{"compound": "amorphous InGaZnO4 (cooled at 270 K/ps)", "system": "O atom (of a hydroxyl; neighbours In at 2.15 Å (which has 5 O), In at 2.18 Å (6 O), In at 2.43 Å (7 O); H at 0.978 Å; 0.98 Å from the defect) at interstitial H (charge +1; as a hydroxyl; nearest metals In at 2.6 Å, In at 2.7 Å, In at 2.8 Å, Ga at 2.8 Å and Zn at 2.9 Å), 1 eV broadening, energy scale calibrated to ZnO's measured peak", "method": "LAK with a full core hole on r2SCAN geometries", "remark": "such values missed their lab check; a learned potential made the glass; includes a lasting rearrangement of the glass", "onset of the O K-edge absorption (where the cross-section reaches 0.25 Mb) [eV]": 533.56, "centroid of the O K-edge absorption (over 528 to 548 eV) [eV]": 539.24, "peak energy of the O K-edge absorption (1st of 2 peaks) [eV]": 536.5, "peak energy of the O K-edge absorption (2nd of 2 peaks) [eV]": 541.1}